In2AgNa3 in Fd-3m, cubic, neutral Na vacancy, 24-site supercell, all Δμ = 0 relative to the elemental phases | r2SCAN meta-GGA | defect formation energy 0.66 eV
MgCd3Zn4O8 in P3m1, neutral Mg-on-Zn antisite (site 2 of 2), 32-atom cell, from the pure elements | DFT (PBEsol) | defect formation energy -2.46 eV
GaBSb2 in P-4m2, tetragonal, neutral B self-interstitial, 64-site supercell, all Δμ = 0 relative to the elemental phases | DFT (PBE) | defect formation energy 1.98 eV
ordered Si0.5Sn0.25Ge0.25O2 in Cmm2, orthorhombic, neutral Si vacancy (site 1 of 2), 24-site supercell, all Δμ = 0 relative to the elemental phases | LAK (remark: doubtful: it includes the strain energy of another functional's geometry) | defect formation energy 14.14 eV
YScIn2N4 in P4/mmm, neutral Y-on-Sc antisite, 32-atom cell, from the pure elements | DFT-LDA (remark: doubtful: it includes the strain energy of another functional's geometry) | defect formation energy 0.18 eV
SnTiSrBaO6 in Pmm2, orthorhombic, neutral Ti self-interstitial, 30-site supercell, all Δμ = 0 relative to the elemental phases | r2SCAN meta-GGA (remark: doubtful: it includes the strain energy of another functional's geometry) | defect formation energy 5.60 eV
TiO2 in Pnma, neutral O vacancy (2-fold site), 24-atom cell, O-rich | r²SCAN+rVV10 (remark: doubtful: it includes the strain energy of another functional's geometry) | defect formation energy 6.28 eV
HfSn2S4Se2 in P3m1, neutral Se-on-Sn antisite (next to 3 S and 3 Se), 36-atom cell, from the pure elements | r²SCAN+rVV10 (remark: doubtful: it includes the strain energy of another functional's geometry) | defect formation energy 2.14 eV
ReMo3S4Te4 in Pm, monoclinic, neutral S self-interstitial, 24-site supercell, all Δμ = 0 relative to the elemental phases | PET-OMAD-S (machine-learned potential) (remark: doubtful: it includes the strain energy of another functional's geometry) | defect formation energy 2.27 eV
orthorhombic platinum silicide, neutral interstitial O, supercell size: 32 atoms, chemical potential limit: Pt-rich | optB88-vdW (remark: doubtful: it includes the strain energy of another functional's geometry) | defect formation energy -0.16 eV
Al6WNb in Cmmm, orthorhombic, neutral Al-on-Nb antisite, 32-site supercell, all Δμ = 0 relative to the elemental phases | LAK (remark: doubtful: it includes the strain energy of another functional's geometry) | defect formation energy 2.73 eV
ordered Ga0.75Al0.25As0.25Sb0.75 in R3m, rhombohedral, neutral As vacancy, 32-site supercell, all Δμ = 0 relative to the elemental phases | SevenNet-l3i5 (machine-learned potential) | defect formation energy 2.48 eV
GaP (gallium phosphide), neutral P self-interstitial, supercell size: 32 atoms, chemical potential limit: Ga-rich | r2SCAN meta-GGA | defect formation energy 5.49 eV
GeBi3SbTe7 in P3m1, trigonal, neutral Te vacancy (site 3 of 7), 36-site supercell, all Δμ = 0 relative to the elemental phases | PET-MAD-S 1.6 (machine-learned potential) (remark: doubtful: it includes the strain energy of another functional's geometry) | defect formation energy 1.44 eV
ZrSiC2 in P3m1, trigonal, neutral Si-on-Zr antisite (site 3 of 3), 36-site supercell, all Δμ = 0 relative to the elemental phases | r2SCAN meta-GGA (remark: doubtful: it includes the strain energy of another functional's geometry) | defect formation energy 0.09 eV
Mo6SbS8 in R-3, rhombohedral, neutral Sb-on-S antisite (next to 3 Mo and 1 Sb), 30-site supercell, all Δμ = 0 relative to the elemental phases | r2SCAN meta-GGA (remark: doubtful: it includes the strain energy of another functional's geometry) | defect formation energy 3.50 eV
ordered KCl0.6Br0.4 in C2/m, monoclinic, neutral K self-interstitial, 30-site supercell, all Δμ = 0 relative to the elemental phases | DFT (PBE) (remark: doubtful) | defect formation energy 2.30 eV
AlFe2BiO6 in R3, rhombohedral, neutral interstitial Li, 40-site supercell, all Δμ = 0 relative to the elemental phases | r²SCAN+rVV10 (remark: doubtful: it includes the strain energy of another functional's geometry) | defect formation energy -1.58 eV
AlRe2 in I4/mmm, tetragonal, neutral Al vacancy, supercell size: 27 atoms, chemical potential limit: Al-rich | DFT (PBE) (remark: doubtful: it includes the strain energy of another functional's geometry) | defect formation energy 3.13 eV
ordered W0.5Mo0.5SSe in P-6m2, hexagonal, neutral S vacancy, 24-site supercell, all Δμ = 0 relative to the elemental phases | DFT-LDA (remark: doubtful: it includes the strain energy of another functional's geometry) | defect formation energy 3.85 eV
WMoS3Se in R3m, neutral W-on-Se antisite, 24-atom cell, from the pure elements | rev-vdW-DF2 | defect formation energy 5.59 eV
corundum vanadium(III) oxide, neutral O vacancy, supercell size: 40 atoms, chemical potential limit: O-rich | r2SCAN meta-GGA (remark: doubtful: it includes the strain energy of another functional's geometry) | defect formation energy 5.68 eV
MnS (manganese(II) sulfide) in R-3m, rhombohedral, neutral interstitial H, supercell size: 28 atoms, chemical potential limit: Mn-rich | DFT (PBE) | defect formation energy 1.60 eV
NbFeSe4 in P-6m2, hexagonal, neutral Nb-on-Fe antisite, 24-site supercell, all Δμ = 0 relative to the elemental phases | PET-OMat-S (machine-learned potential) (remark: doubtful: it includes the strain energy of another functional's geometry) | defect formation energy -1.82 eV
ordered Hg2Sn0.5Ge0.5Se4 in C2, monoclinic, neutral Hg-on-Se antisite (site 2 of 4), 28-site supercell, all Δμ = 0 relative to the elemental phases | DFT (PBEsol) (remark: doubtful: it includes the strain energy of another functional's geometry) | defect formation energy 1.49 eV
AlInO3 in P63/mmc, hexagonal, neutral O vacancy (3-fold site), 30-site supercell, all Δμ = 0 relative to the elemental phases | DFT (PBEsol) | defect formation energy 6.29 eV
ordered Ge0.875Si0.125 in P3m1, trigonal, neutral Ge vacancy (site 3 of 7), supercell size: 32 atoms, chemical potential limit: Si-rich | DFT (PBEsol) (remark: doubtful) | defect formation energy 2.29 eV
β-beryllium oxide, neutral O vacancy, supercell size: 32 atoms, chemical potential limit: O-rich | r²SCAN+rVV10 (remark: doubtful: it includes the strain energy of another functional's geometry) | defect formation energy 8.03 eV
AlLaSi in I41md, tetragonal, neutral Si-on-Al antisite, 30-site supercell, all Δμ = 0 relative to the elemental phases | MS2 (remark: doubtful: it includes the strain energy of another functional's geometry) | defect formation energy 0.58 eV
hexagonal-diamond germanium in P63/mmc, hexagonal, neutral interstitial O, 36-site supercell, all Δμ = 0 relative to the elemental phases | SevenNet-l3i5 (machine-learned potential) | defect formation energy -1.10 eV
SiGe in P21, neutral Si vacancy (site 1 of 8), 32-atom cell, Ge-rich | DFT (PBE) (remark: doubtful) | defect formation energy 3.17 eV
Cu3TeS3Cl in R3m, rhombohedral, neutral Cu vacancy, 32-site supercell, all Δμ = 0 relative to the elemental phases | DFT (PBEsol) | defect formation energy 0.61 eV